a-HfO2–crystalline HfWN2 interface, with 7 O/nm² at the interface; r2SCAN with HSE06 band edges (remark: a learned potential made the glass; doubtful); Schottky barrier Φ_p: 3.31 eV
NiSi(001) (Pnma)/MgAu(110) (Pm-3m); r2SCAN+rVV10; work of separation per unit area: 2.18 J/m²; shortest interatomic distance across the interface: 2.42 angstrom; ΔΦ (NiSi relative to MgAu): 0.47 eV
a-Dy0.9Zr0.1O1.55/InSb; r2SCAN with hybrid band edges (remark: a learned potential made the glass; this method failed its lab check; 4f levels left out); electron barrier from InSb into Dy0.9Zr0.1O1.55: 2.886 eV; hole barrier from InSb into Dy0.9Zr0.1O1.55: 2.437 eV
a-Al0.8Mg0.2O1.4/Ge; r2SCAN with hybrid band edges (remark: a learned potential made the glass; this method failed its lab check); electron barrier from Ge into Al0.8Mg0.2O1.4: 2.925 eV; hole barrier from Ge into Al0.8Mg0.2O1.4: 3.44 eV
substitutional S on the As site at the TiN(001)/In0.5Ga0.5As(001) interface, 1.44×10¹⁴ per cm²; hybrid DFT (HSE06) (remark: the reference site may not be converged; an idealized interface; the same calculation in r2SCAN failed its lab check on Si and Ge); interface segregation energy with respect to a bulk-like site in In0.5Ga0.5As: -1.29 eV
Pm-3n V3Sb(100) on P42/mnm SnO2(100); r2SCAN+rVV10 with HSE06 band edges (remark: this method failed a lab check: a barrier's change between two metals on one substrate); Schottky barrier Φ_n: -0.49 eV; Schottky barrier Φ_p: 3.35 eV
Ru(0001) on a baryte-structured BaSO4(100) substrate; r2SCAN+rVV10; film–substrate separation: 2.18 angstrom
AlP1−xSbx (x = 0.5625)/InxGa1−xAs (x = 0.8125) interface on InP(001); HSE06 + spin-orbit coupling; electron barrier from AlP0.4375Sb0.5625 into In0.8125Ga0.1875As: -0.803 eV; hole barrier from AlP0.4375Sb0.5625 into In0.8125Ga0.1875As: -0.143 eV; calculated bandgap of AlP0.4375Sb0.5625: 1.367 eV; calculated bandgap of In0.8125Ga0.1875As: 0.421 eV
Cu2HgSiS4(110) (Pmn2_1)/BaAu2O4(100) (I4_1/a) stack; r2SCAN+rVV10 with HSE06 band edges; hole barrier from Cu2HgSiS4 into BaAu2O4: 0.77 eV; electron barrier from BaAu2O4 into Cu2HgSiS4: -0.59 eV
Ga2AsP(001)/GdSi interface; DFT (r2SCAN); interfacial energy: -0.58 J/m²
P-31c Ti6O(0001) on F-43m BN(111)B; r2SCAN+rVV10 (remark: this method failed a lab check: work of separation); work of separation per unit area: 4.57 J/m²
Y2Au on Si(001); DFT (r2SCAN); interfacial energy: -0.12 J/m²
a-Sn0.6Sc0.4O1.8/4H-SiC; dielectric-dependent PBE0 (remark: a learned potential made the glass); calculated band gap of the dielectric: 3.972 eV
InAs(110)/CuS2 interface; DFT (r2SCAN); interfacial energy: 0.01 J/m²
ZnxMg1−xSe (x = 0.75)/ZnS1−xTex (x = 0.375) interface on GaAs(001); HSE06 + spin-orbit coupling; electron barrier from Zn0.75Mg0.25Se into ZnS0.625Te0.375: 0.122 eV; hole barrier from Zn0.75Mg0.25Se into ZnS0.625Te0.375: -0.635 eV; calculated bandgap of Zn0.75Mg0.25Se: 2.543 eV; calculated bandgap of ZnS0.625Te0.375: 2.030 eV
a-Zr0.8Al0.2O1.38N0.35/Ge; dielectric-dependent PBE0 (remark: a learned potential made the glass; this method failed its lab check); calculated band gap of the dielectric: 4.417 eV
K2Te(111) (Fm-3m)/LuNbO4(110) (C2/c); r2SCAN+rVV10; work of separation per unit area: 0.72 J/m²; shortest interatomic distance across the interface: 2.46 angstrom; interface dipole: -1.09 eV
a-HfO2–PtZr interface; DFT (r2SCAN) (remark: a learned potential made the glass; this method failed a lab check: effective work function on HfO₂); metal gate effective work function: 3.655 eV
MgGeAs2(001) (I-42d)/LaP(100) (Fm-3m) stack; r2SCAN+rVV10 with HSE06 band edges; hole barrier from MgGeAs2 into LaP: 0.02 eV; electron barrier from LaP into MgGeAs2: 1.46 eV
TiAl(101) on an anti-CdI2-structured Ta2C(0001) substrate; r2SCAN+rVV10; interface separation energy: 4.52 J/m²; adhesion energy W_ad (capped at twice the metal's surface energy): 4.09 J/m²; contact angle (CA): 0 degrees; film–substrate separation: 2.39 angstrom
4H-SiC(0001)/VIr interface; r2SCAN with HSE06 band edges (remark: this method failed its lab check); Schottky barrier Φ_n: 1.42 eV; Schottky barrier Φ_p: 1.72 eV
Ru(0001) on a Ca-ended orthorhombic perovskite-structured CaZrO3(010) substrate; r2SCAN+rVV10 (remark: this method failed a lab check: a work of adhesion's change between two substrates); interface separation energy: 1.20 J/m²; adhesion energy W_ad (capped at twice the metal's surface energy): 1.20 J/m²; contact angle (CA): 129 degrees
La2Hf2O7(110) (Fd-3m)/PtO2(010) (Pnnm); r2SCAN+rVV10; work of separation per unit area: 1.19 J/m²; shortest interatomic distance across the interface: 1.97 angstrom; interface dipole: -2.23 eV
Si(111)/ReSi interface, with interfacial Ir; r2SCAN with HSE06 band edges (remark: this method failed its lab check); Schottky barrier Φ_n: 0.64 eV; Schottky barrier Φ_p: 0.48 eV